Simulation summary

r2SCAN+rVV10 predicts that the (110) surface of lanthanum osmium boride LaOs₄B₄ (P4₂/n) has a surface formation energy of 2.57 J/m^2.
r2SCAN+rVV10 gives the (100) surface of Pa₃Al intermetallic (I4/mmm) a surface formation energy of 1.99 J/m^2.
r2SCAN predicts that the (411) surface of GeSi31 (I-43m) has a surface formation energy of 1.55 J/m^2.
r2SCAN+rVV10 predicts that the (100) surface of fcc nickel has a surface formation energy of 2.91 J/m^2. Experimentally, Ni (Fm-3m) has a mean surface energy of 2.28 J/m².
r2SCAN+rVV10 gives the (111) surface of lanthanum osmium boride LaOs₂B₂ (Fddd) a surface formation energy of 1.97 J/m^2.
r2SCAN+rVV10 predicts that the (0001) surface of BaAlSiH (P3m1) (remark: may be polar) has a surface formation energy of 1.09 J/m^2.
r2SCAN gives the (110) surface of copper magnesium oxide CuMg₂₆O₂₇ (I4/mmm) (alternative termination) a surface formation energy of 1.08 J/m^2.
r2SCAN gives the (211) surface of Zn₁₆S₁₅Cl (I-43m) a surface formation energy of 0.49 J/m^2.
r2SCAN+rVV10 gives the (10-11) surface of AlB2-type NbB2 (P6/mmm) a surface formation energy of 2.11 J/m^2.
r2SCAN+rVV10 gives the (0001) surface of Ba₂CuO₂I (R-3m) a surface formation energy of 0.52 J/m^2.
r2SCAN gives the (110) surface of ScAu2 (I4/mmm) a surface formation energy of 1.20 J/m^2.
r2SCAN predicts that the (111) surface of Sc₂Au₂Sn intermetallic (P4/mbm) has a surface formation energy of 1.20 J/m^2.
r2SCAN gives the (111) surface of LiIrIn₂ intermetallic (Fm-3m) a surface formation energy of 0.89 J/m^2.
r2SCAN gives the (20-23) surface of scandium gold silicide ScAuSi (P-6m2) a surface formation energy of 1.51 J/m^2.
r2SCAN+rVV10 gives the (0001) surface of SrGaGeH (P3m1) (remark: may be polar) a surface formation energy of 0.83 J/m^2.
r2SCAN+rVV10 predicts that the (10-14) surface of Ba₂CuO₂Br (R-3m) has a surface formation energy of 0.49 J/m^2.